Computed values

## tetragonal LiZnGa3As4 (P-42m, No. 111)
HSEsol results
formation energy: -0.45 eV/atom

## orthorhombic Mo3NiPt2 (Cmmm, No. 65)
DFT (r2SCAN) results
formation energy: -0.18 eV/atom

## TiV2BC2 (Cmcm)
DFT (r2SCAN) results
formation energy: -0.77 eV/atom

## Tb2Se3 (Fddd)
r2SCAN+rVV10 results
formation energy: -2.19 eV/atom

## triclinic KW5ReAsTe7 (P1, No. 1)
DFT (r2SCAN) results
formation energy: -0.17 eV/atom

## orthorhombic TaNiB (Cmcm, No. 63)
DFT (r2SCAN) results
formation energy: -0.64 eV/atom

## Ba2CaCu2Si2 (R-3m)
rev-vdW-DF2 results
formation energy: -0.35 eV/atom

## hexagonal Mg3ZrS4 (P63/mmc, No. 194)
DFT (r2SCAN) results
formation energy: -1.68 eV/atom

## rammelsbergite (NiAs2) (Pnnm)
DFT (r2SCAN) results
formation energy: -0.28 eV/atom

## Cu2Al2Si5Se6S4 (C2)
r2SCAN+rVV10 results
formation energy: -0.61 eV/atom

## cubic Ac4Be3O9 (I213, No. 199)
DFT (r2SCAN) results
formation energy: -3.23 eV/atom

## tetragonal Ba6Ti4O13(O2) (P4/nmm, No. 129)
r2SCAN+rVV10 results
formation energy: -3.27 eV/atom

## Sb (P-3m1)
r2SCAN+D4 results
formation energy: 0.06 eV/atom
experiment: Sb (amorphous, IV explosive): formation enthalpy = 2.54 kcal/mol, or 0.11 eV/atom (298 K)

## NbCoSi (F-43m)
DFT (r2SCAN) results
formation energy: -0.62 eV/atom

## CsCu4Sb3 (P4/mmm)
r2SCAN+rVV10 results
formation energy: -0.06 eV/atom

## triclinic RbTlCa6Nb16O32 (P1, No. 1)
DFT (PBEsol) results
formation energy: -2.68 eV/atom